First-principles data

crystal  symmetry  system  method  result
SiTeS  P-1, no. 2  temperature: 600, bands: hse06, carriers: electrons, doping: 19  AMSET without the carriers' screening of phonons (r2SCAN's bands fitted to HSE06's, with spin-orbit coupling)  electron mobility at 600 K (AMSET) 21 cm² V⁻¹ s⁻¹; AMSET electron mobility along the second-best axis at 600 K 25 cm² V⁻¹ s⁻¹; ratio of POP to total scattering rate for electrons in the pristine crystal at T = 600 K 92 %; 1/τ_POP (electrons, pure crystal, 600 K) 80.8 per ps; μ_n from AMSET at 600 K and 10¹⁹ electrons/cm³ 12 cm² V⁻¹ s⁻¹; electron conductivity σ_n at 600 K (10¹⁹ electrons/cm³, AMSET) 19 S/cm
MgTi2O4  R3m  double counting: following, bands: pbesol, kelvin: 600, wavelength: 5000  PBEsol+DMFT at 600 K with no U on the anions, paramagnetic  lowest plasmon energy ħω_p from DMFT (highest-conductivity or averaged polarization) 1.54 eV
Sb₂AsSe₂  C2/m, no. 12  -  G0W0 with spin-orbit coupling  computed band gap E_g 0.36 eV
AlZr₄Ge₇(1 1 4) slab  I-4m2, no. 119  -  DFT (r2SCAN)  surface formation energy 1.44 J m⁻²
SbO₅As  P2₁2₁2₁, no. 19  -  hybrid DFT (HSE06)  optical dielectric constant 2.96; frequency of the lowest Γ-point optical mode 33 cm-1; highest Γ-point phonon frequency including LO–TO splitting 990 cm-1
TaV2C  Cmcm  -  Eliashberg theory (on r2SCAN's linear response, with PBEsol's spin-orbit correction)  electronic heat capacity coefficient calculated with r2SCAN, after any correction for spin-orbit interaction 4.14 mJ/(mol K²); superconducting transition temperature from anisotropic Eliashberg theory in r2SCAN, including any correction for spin-orbit coupling 0.0 K; EPC constant λ 0.22; isotropic Eliashberg T_c 0.0 K; product λ⟨ω²⟩ of EPC constant and mean square phonon frequency in r2SCAN, with any SOC correction 289 meV²; ω_log (r2SCAN, with any SOC correction) 29.0 meV
InSc₂  P6₃/mmc, no. 194  -  time-dependent r2SCAN  TDDFT principal electron energy-loss peak position 13.3 eV
Ga₃RuDy  Pm-3m, no. 221  -  DFT (r2SCAN)  theoretical density 9.10 g cm⁻³; signed distance to the hull of all other phases (positive above) 3 meV per atom; D(E_F) 0.33 per eV per atom
ScGe₃Te₆  P-1, no. 2  temperature: 600, bands: hse06, carriers: holes, doping: 19  strained cells' levels (r2SCAN, without spin-orbit coupling)  DP constant for holes 1.2 eV
LaRhGe2  Cmcm  (110) surface  DFT (r2SCAN)  electron work function 3.14 eV
chalcopyrite LiInSe2  I-42d  -  strained cells' levels (r2SCAN, without spin-orbit coupling)  DP constant for holes 1.0 eV
Ga₂Sr₂O₅  Pbca, no. 61  -  DFT (r2SCAN)  cell volume per atom 14.3 Å^3/atom